Na3CoSc3O8 (R-3m) by r²SCAN+U → distance to the convex hull 52 meV atom⁻¹, D_calc 3.65 g/cm^3
Mg5Ag6Zn (Immm) by r2SCAN → wavelength at the reflectance minimum 630 nm, reflectance at the dip 59 %
monoclinic C14H14S2 (P21, monoclinic) by r²SCAN+rVV10 → electron effective mass for density of states calculations 13 mₑ, N_c at 300 K 1.2e+21 cm^-3, spacing of the two lowest CBs 0.00 eV, effective hole mass 44 mₑ, effective hole mass for density of states calculations 25 mₑ, hole effective density of states (Nv) at 300 K 3.1e+21 cm^-3
monoclinic Ag1 Au1 Cu1 Zn3 (P21/m, monoclinic) by r2SCAN → average Bader charge of Cu -0.11 e, average Bader charge of Ag -0.06 e, average Bader charge of Au -0.48 e, average Bader charge of Zn 0.22 e
ScMgZrAg (P4mm) by r2SCAN → shear modulus 33.8 GPa, modulus of elasticity 87.5 GPa, Poisson's ratio 0.29, D_calc 5.26 g/cm^3, bulk modulus −V(∂P/∂V) 70.2 GPa, universal elastic anisotropy index 0.83
orthorhombic Ba1 Bi2 K2 Pb1 (Pmc21, orthorhombic) by r²SCAN+rVV10 → stiffness coefficient c11 31.4 GPa, stiffness coefficient c12 11.4 GPa, stiffness coefficient c13 22.8 GPa, stiffness coefficient c22 37.2 GPa, stiffness coefficient c23 13.5 GPa, stiffness coefficient c33 31.7 GPa
monoclinic Fe3 Se4 (C2/m, monoclinic) by r2SCAN (remark: metallic, and in good metals electrons carry most of the heat) → ratio of bulk modulus to shear modulus 1.82, longitudinal wave speed c_L 2.95 km s⁻¹, transverse elastic wave velocity v_t 1.66 km s⁻¹, average sound velocity 1.85 km s⁻¹, Debye temperature 201 K, theoretical minimum κ_L 0.46 W/m·K
triclinic C32H28Cu2N4O12 (P-1, triclinic) by r²SCAN+rVV10 → saturation magnetization 0.032 T
monoclinic C12H10CoN2O6 (C2/c, monoclinic) by r²SCAN+rVV10 → Co quadrupolar coupling constant C_Q (absolute value) 111 MHz, highest-frequency Co NQR line 22.8 MHz
Pd3PtCu3 (R-3) by r2SCAN → worst-axis resistivity scaling figure of merit ρ_0 × λ 15.8 ×10⁻¹⁶ Ω m²
tetragonal Cs3 F7 Tc1 (P4/mbm, tetragonal) by HSE06 → calculated minimum direct band gap 4.95 eV
tetragonal Al1 In5 Mg4 (P4/m, tetragonal) by r2SCAN → Al quadrupolar coupling constant C_Q (absolute value) 2.70 MHz, highest-frequency Al NQR line 0.809 MHz